Calculated properties

| Compound | Space group | Case | Method | Remark | Result |
|---|---|---|---|---|---|
| GeS2 in the amorphous state | - | one CH4 molecule, lowest-energy interstitial site of one cell, centre 3.77 Å from the nearest pristine host atom, shortest contact with the host H···S 3.24 Å | PBE0-D3(BJ) on r²SCAN+rVV10 geometries | not checked against measurements; a learned potential made the glass | dissolution energy (referenced to the free gas, negative if favorable) -0.35 eV |
| pristine Rh(111) | - | ordered monolayer of the thiol C11H25NS (R-SH → RS* + ½ H2, R = 11-aminoundecyl) | BEEF-vdW on rev-vdW-DF2 geometries | not checked against measurements; a small difference, which magnifies errors | reaction energy per additional molecule as coverage goes from 4.02 to 4.60 nm⁻² (negative if favourable) -1.1 eV; reaction energy per additional molecule as coverage goes from 4.60 to 5.36 nm⁻² (negative if favourable) -3.3 eV |
| tetragonal barium titanium oxide | No. 99 | substitutional Be impurity at the Ti site, Δμi = 0 for all elements, relative to the elemental phases | HSE | the perfect host is probably unstable at 0 K; a hybrid suits this metal reservoir poorly; not checked against measurements | formation energy with the Fermi level at midgap 5.18 eV; stable charge state q at midgap EF -2 e; ΔEf(q = -2) with the Fermi energy at the VBM 8.52 eV |
| HfO2 | Pca21 | Mg on Hf's site next to a vacancy of O, charge +1, spin 1/2, on the O site with 3 Hf at a mean 2.10 Å, about C1 symmetry, nucleus: O with 2 Hf at 2.14 to 2.24 Å and 1 Mg at 2.24 Å, with the most spin | r²SCAN on HSE06 geometries | this charge is never the stable one; the electron may be partly the host's own | ¹⁷O quadrupolar coupling constant CQ -12.7 MHz; Voronoi spin population of the atom 0.753 electrons |
| WC (tungsten monocarbide) | No. 187 | randomly placed Ru atoms on W sites, concentration 6% on the tungsten sublattice, 2.9 per 100 sites overall | GGA-PBEsol | - | crystal density 15.5 g/cm^3; volume change relative to the perfect crystal with the same number of lattice sites (uncertainty at least 0.5 percentage points) -0.5 % |
| In0.5Ga0.5As(110) (clean surface) | - | etch step *GaF + HF(g) → *GaF-F + H (on 1 As) (HF splitting its H-F bond; once the site has reacted with 1 HF), simulation cell of 1.46 nm² | transition-state theory on r²SCAN+rVV10 | not checked against measurements; a higher saddle may lie on the way; the alloy is an ordered stand-in | base-10 logarithm of the reaction rate in s⁻¹ per unoccupied site, starting from the gaseous reactant at 1 Torr and 250 °C 3.7; base-10 logarithm of the reaction rate in s⁻¹ per unoccupied site, starting from the gaseous reactant at 1 Torr and 600 °C 3.4; log base 10 of the per-second reaction rate constant of the adsorbed species at 25 °C -3.5; log base 10 of the per-second reaction rate constant of the adsorbed species at 250 °C 3.8; log base 10 of the per-second reaction rate constant of the adsorbed species at 600 °C 7.8 |
| ZrO2 in the amorphous state | - | reaction Zr-O + HBr → Zr-Br + H-O of one molecule with one Zr-O bond, site selected for a low-lying product state, Zr–O distance 2.01 Å, first shell of 7 O for the attacked Zr and 2 Zr for the leaving O, Zr–O–Zr = 146° | PBE0-D3(BJ) on r²SCAN+rVV10 geometries | a learned potential made the glass | theoretical band gap Eg at Γ of the pristine host (no molecule present) 5.81 eV |
| a Si dangling bond (backed by three O) with added SH near the interface of SiO2 on Si0.75Ge0.25(110) strained to Si | - | 4.3 Å into the amorphous SiO2 from interface 2 | r²SCAN | one site in one model; the site was built around H, so may be tight; a lower structure may be missing; not checked against measurements | passivation reaction energy (negative if exothermic) exchanging atoms with orthorhombic S8 and H2 molecules (Fermi level at mid-gap of Si0.75Ge0.25) -2.30 eV; reaction energy for defect + H2S → passivated defect + 1/2 H2 (negative if exothermic), Fermi level at midgap of Si0.75Ge0.25 -2.02 eV |
| MoO2Cl2 adsorbed on bare C(100)-(2×1), symmetric-dimer reconstruction | - | non-dissociative adsorption, θ = 0.99 nm⁻² | ωB97M-V//r²SCAN+rVV10 | the same calculation in r2SCAN+rVV10 missed its lab check; partly dissociated, with a bond stretched by over 18% | E_ads (negative for stable adsorption) -3.23 eV |
| Ga2O3 in the amorphous state | - | O atom (bonded to 4 Ga; to 3 Ga without the defect; 2.29 Å from the defect) at interstitial H (charge -1; as H on metal; nearest metals Ga at 1.6 Å, Ga at 1.8 Å, Ga at 2.8 Å, Ga at 2.8 Å and Ga at 3.0 Å) | HSE06 on r²SCAN geometries | such values missed their lab check; a learned potential made the glass; usually not the lowest form at this charge; includes a lasting rearrangement of the glass | electric quadrupole coupling constant C_Q of the O-17 nucleus 2.66 MHz |
| H/Ge(100)-(2×1) (1 ML, one H per dimer atom) | - | F atom (in ClFH; bonded to Cl) of reacted ClF3 (split into ClF (on H) and 2 × F (on Ge)), at a coverage of 0.78/nm² | r²SCAN+rVV10 | other products may be lower | interatomic distance between bonded F and Cl atoms 1.79 Å; height z (z = 0 at the top heavy atom of the adsorbate-free surface) 3.6 Å |
| amorphous In-Ga-Zn oxide (In:Ga:Zn = 1:2:1) | - | Ga atom (bonded to 4 O at 1.81 to 1.92 Å), defect-free, quenched sample 5 | HSE06 on r²SCAN geometries | such values missed their lab check; a learned potential made the glass | ⁷¹Ga quadrupolar coupling constant C_Q -12.6 MHz |
| amorphous SiO_x network with stoichiometry x = 1.75 (represented by Si40O70) | - | reaction Si-O + H2 → Si-H + H-O of one molecule with one Si-O bond, attack at the Si of one SiO4 unit, 1.61 Å bond taken as typical, leaving O shared by 2 Si with a bridging angle of 123° | r²SCAN+rVV10 | barely checked against measurements; the glass is a bond-switching model; probably about 0.2 eV too low, to judge by coupled cluster on molecules; the highest of 2 saddles | ΔE‡ (relative to the separated gas molecule and glass) 2.74 eV; activation energy Ea from the lowest-energy pre-reaction state at the bond 2.83 eV |
| hydroxylated bixbyite In2O3(111) surface with a bridging OH density of 3.4 nm⁻² | - | reaction O-H* + SnMe(NMe2)3 → O-SnMe(NMe2)2* + HNMe2 (first ligand exchange), A = 1.78 nm² per surface cell | RPBE//r²SCAN+rVV10 | r2SCAN+rVV10 missed its lab check on barriers; a barrierless path may exist; the saddle may be that of another motion | activation energy from an intermediate 0.19 eV; energy of the transition state above the separated reactants 1.35 eV; reverse barrier from the adsorbed products 0.52 eV |
| amorphous In-Ga-Zn oxide (In:Ga:Zn = 2:3:1) | - | O atom (bonded to 3 Ga; to 1 In and 2 Ga without the defect; 2.69 Å from the defect) at an O vacancy with one H 6.0 Å away (charge -1; as H on metal; the missing O was bonded to 1 In and 2 Ga; the metals nearest to the vacant site are In at 2.0 Å, Zn at 2.3 Å, Ga at 2.5 Å, Ga at 3.0 Å and In at 3.1 Å) | r²SCAN | such values missed their lab check; a learned potential made the glass; it may ionize in a larger cell; metals trap two of the electrons, and in HSE06 such forms are almost never as stable as charge +1 | electric quadrupole coupling constant C_Q of the O-17 nucleus 4.48 MHz; asymmetry parameter η of the electric field gradient tensor 0.03 |
| amorphous InGaZnO_x (In/Ga/Zn molar ratio 3/2/1) | - | H on metal at an O vacancy holding one H (charge -1; with two electrons trapped on metals) | r²SCAN | such values missed their lab check, which had only other elements; a learned potential made the glass; most sites may ionize in a larger cell; some sites include a lasting rearrangement of the glass; most sites are probably less stable than at charge +1 | magnitude of the ²H quadrupole coupling constant C_Q (e²qQ/h), mean of 5 sites bonded to 1 In 0.058 MHz; magnitude of the ²H quadrupole coupling constant C_Q (e²qQ/h), mean of 5 sites bonded to 2 In 0.054 MHz; ⟨abs(C_Q)⟩ of ²H over 4 sites bonded to 1 In and 1 Ga 0.072 MHz |
| rutile stannic oxide | - | substitutional Ni impurity at the Sn site, charge +1, spin 1/2, about C2v symmetry, nucleus: Sn with 6 O at 2.05 to 2.09 Å, 3.63 Å from the atom with the most spin, mean of 2 alike | r²SCAN on HSE06 geometries | the isotropic part lacks core polarization | isotropic component of the tin-119 hyperfine tensor 33.9 MHz; axial component b of the tin-119 hyperfine tensor (A∥ = A_iso + 2b) -0.36 MHz |
| diamond:As (Fd-3m host, 1.56% As occupancy of the C sites, 2.8×10²¹ dopants per cm³) | - | periodic neutral impurities, r2SCAN lattice of the undoped host, spin-orbit coupling neglected | TASK on r²SCAN geometries | the same calculation in HSE06 missed its lab check | electron optical mass (pristine host, rigid-band model, same carrier concentration) 0.403 m₀; unscreened plasma energy of the undoped host in the rigid-band approximation at the same electron concentration 3.08 eV |
| reactant complex of the gas-phase ligand exchange Pt(CH3)3Cp + AlCl3 → Pt(CH3)3Cl + AlCpCl2 | - | singlet spin state | ωB97M-V//ωB97X-D3(BJ) | not checked against measurements | H − H(separated reactants) at 298 K -66.2 kJ/mol |
| Ir₁ on 3% biaxially strained (tensile) monolayer MoS2 | - | - | transition-state theory on r²SCAN+rVV10 | this method missed its lab check on barriers; the prefactor is assumed, and may be tenfold off | hopping rate per path in the easiest direction at 25 °C 1100 s⁻¹; hopping rate per path in the easiest direction at 100 °C 130000 s⁻¹; hopping rate per path in the easiest direction at 250 °C 3e+07 s⁻¹; hopping rate per path in the easiest direction at 400 °C 6.7e+08 s⁻¹ |
| HfSiO4 | I41/amd | F on O's site next to P on Si's site, charge -1, spin 1/2, about C1 symmetry | r²SCAN on HSE06 geometries | this charge is never the stable one | total net spin on fluorine atoms 0.03 electrons; total net spin on hafnium atoms 0.06 electrons; total net spin on oxygen atoms 0.37 electrons; total net spin on phosphorus atoms 0.50 electrons; total net spin on silicon atoms 0.04 electrons |
| initially bare 4H-SiC(11-20), after adsorbing 7.5 HCl per nm² | - | removal of one surface atom as SiCl4(g), 1.07 nm² cell | HSE06//r²SCAN+rVV10 | not checked against measurements; an upper bound | removal energy at the easiest site found, with any ligands taken from the surface 8.66 eV |
| amorphous gallium zinc oxide with an atomic Ga:Zn ratio of 1:5 | - | Zn atom (neighbours O at 1.88, 1.89 and 1.93 Å; nearest metal Zn at 2.64 Å; 2.19 Å from the defect) at an O vacancy (charge +2; the missing O was bonded to 1 Ga and 2 Zn; nearest metals Zn at 2.2 Å, Zn at 2.3 Å, Ga at 2.7 Å, Ga at 3.1 Å and Zn at 3.3 Å) | HSE06 ΔSCF on r²SCAN geometries | not checked against measurements; a learned potential made the glass; includes a lasting rearrangement of the glass; without the cell's charged background, about 0.2 eV higher per unit of positive charge | Zn 2p core-level binding energy shift relative to the Zn average in the defect-free film 1.00 eV |
| Si2H6* → SiH3SiH2* + H* on Mo(321) precovered with 10.8 F/nm² | - | in-plane cell area 1.11 nm² | rev-vdW-DF2 | the saddle is mainly another motion than the bond's breaking | Si-H bond length in the transition state (breaking bond) 2.11 Å; imaginary frequency of the transition state (magnitude, rigid slab) 333 cm-1; Q_ads^TS (Bader, net) -0.60 e; ΔE_ZPE‡ for the forward reaction -0.07 eV |